The reaction [C5H9O2]* + Ru(EtCp)2 → EtCp* + [C5H9O2]Ru(EtCp) (Ru(EtCp)2 = bis(ethylcyclopentadienyl)ruthenium) at a full inhibitor layer of pivalic acid (bound by tBuCOOH + OH* → C5H9O2* + H2O; 0.7 per nm²) on SiOCH model surface of methylated a-SiO$_{2}$ (2.8 Si-CH$_{3}$/nm², 1.4 OH/nm²) (A = 1.45 nm², P = 10 Pa) was studied in transition-state theory on rev-vdW-DF2//r2SCAN+rVV10 (remark: not checked against measurements; a higher saddle may lie on the way; from a constrained structure, not a true saddle; one patch of a glass that a learned potential made; the slab may have a lower form; with estimated vibrations), where its decadic logarithm of the rate coefficient in s⁻¹ for reaction out of the adsorbed state at 250 °C equals -26.7.
Within ωB97M-V//ωB97X-D3(BJ), the gas-phase dissociation Al(O)H⁺ → AlH⁺ + O (remark: not checked against measurements) is found to have a D(0 K) of 3.64 eV.
Within HSE06 ΔSCF on r2SCAN geometries, a Ga atom (neighbours O at 1.82, 1.82, 1.85 and 1.90 Å; nearest metal Zn at 2.70 Å; 3.07 Å from the defect) at interstitial H (charge +1; as a hydroxyl; nearest metals Zn at 2.4 Å, Zn at 2.5 Å, Zn at 2.7 Å, Ga at 3.1 Å and Ga at 3.1 Å) in a-In–Ga–Zn–O with cation ratio In:Ga:Zn = 1:2:1 (remark: not checked against measurements; a learned potential made the glass; without the cell's charged background, about 0.2 eV higher per unit of positive charge) is found to have a gallium 2p core-level binding energy minus its mean value in the film without defects of -0.15 eV.
Within PBEsol ΔSCF on r2SCAN geometries, the mean line of the regular Ta atoms inside the electrode in a stack of amorphous Al2O3 between TaN(001) electrodes with 4.8 more O per nm² (remark: one small model of the interface; the stack has a lower, rebuilt form) is found to have a Ta 4f BE shift vs. TaF$_{5}$(g) (solid from E$_{F}$, gas from E$_{vac}$) of -11.28 eV.
An H atom (of a hydroxyl; nearest O at 0.989 and 1.73 Å; its O has Ga at 1.90 Å (which has 4 O), Zn at 2.14 Å (4 O), Zn at 2.33 Å (4 O)) at interstitial H (charge +1; as a hydroxyl; nearest metals Ga at 2.4 Å, Ga at 2.6 Å, Zn at 2.6 Å, Zn at 2.6 Å and Zn at 2.6 Å) in amorphous Ga-Zn oxide (Ga:Zn = 1:1) was studied in HSE06 on r2SCAN geometries (remark: such values missed their lab check, which had only other elements; a learned potential made the glass; includes a lasting rearrangement of the glass), where its ²H NMR quadrupolar coupling parameter C_Q equals 0.220 MHz and its EFG tensor asymmetry equals 0.02.
Within hybrid DFT (HSE06), substitutional molybdenum on the gallium site in GaAl$_{7}$N$_{8}$ (Cm) (ordered alloy) (remark: a charge may not be stable) is found to have a q$_{min}$ (lowest stable charge state) of -2 e.
Within one-shot HSE06 on r2SCAN+rVV10 orbitals and geometries, a substrate-free ZrO$_{2}$ film with a thickness of 6 cation layers, cut parallel to the (011) plane of the polar Pca21 crystal (P ∥ c, F⁻(ads) on the P+ face and substitutional F_O on the P− face, 1 of each per 38 Å² cell) (remark: this method missed its lab check; the k-mesh can miss a band edge) is found to have a depth of the bulk valence band maximum below the vacuum level of the positive polar face of 9.21 eV and an ionization energy from the bulk VBM at the negative polar surface of 7.35 eV.
An In atom (bonded to 5 O; 3.18 Å from the defect) at interstitial H (charge +1; as a hydroxyl; nearest metals In at 2.6 Å, In at 2.6 Å, In at 3.0 Å, In at 3.1 Å and In at 3.2 Å) in a-In–Ga–Zn–O with cation ratio In:Ga:Zn = 10:1:1 was studied in DFT (r2SCAN) (remark: such values missed their lab check, which had only other elements; a learned potential made the glass; includes a lasting rearrangement of the glass), where its ¹¹⁵In C_Q equals -74 MHz and its EFG tensor asymmetry equals 0.71.
wurtzite-type AlN with lanthanum substituted on 33.3% of the cation sites (fully relaxed, single Al$_{32}$La$_{16}$N$_{48}$ SQS) was studied in DFT (r2SCAN) (remark: the same calculation in r2SCAN+rVV10 missed its lab check), where its high-frequency relative permittivity ε$_{∞}$ perpendicular to c equals 5.97 and its electronic dielectric constant along [0001] equals 5.95.
Within optB88-vdW//rev-vdW-DF2, the reaction Mo((CH3)3CN)2(N(CH3)2)2* → Mo((CH3)3CN)2(CH3NCH2)(N(CH3)2)* + H* on Mo(110) precovered with 9.1 NH per nm² (simulation cell of 1.75 nm² in the surface plane) (remark: the same calculation in rev-vdW-DF2 missed its lab check on clean surfaces' barriers; it may split as it lands; the layer rearranges into a higher form than its reference, and a lower one may exist) is found to have a forward barrier E$_{a}$,fwd, referenced to the adsorbed reactant of 1.13 eV.
Reacted AlMe3 (split into CH3Al (on F) and C2H6 (with no bond to the surface)) on fluorinated monoclinic HfO2(-111), with 18.3 F per nm² (coverage 0.76 per nm²) was studied in r2SCAN on r2SCAN+rVV10 geometries (remark: the surface is metastable, as it has a lower form; other products may be lower), where its adsorbate-induced VL shift vs. the surface before adsorption equals -1.04 eV.
Within DFT (LDA), a 3-layer stack of MoSi2N4 in AbBcBbA BcCaCcB CaAbAaC stacking (stacking notation starts at the bottom, capitals mark anions) (remark: not checked against measurements) is found to have a unit-cell parameter frozen at the single-layer value of 2.878 angstrom, an electrostatic potential step Δφ across the slab (vacuum above minus below) of 272.4 mV and a perpendicular 2D polarization P$_{⊥}$ (positive from bottom to top) of 2.412 pC/m.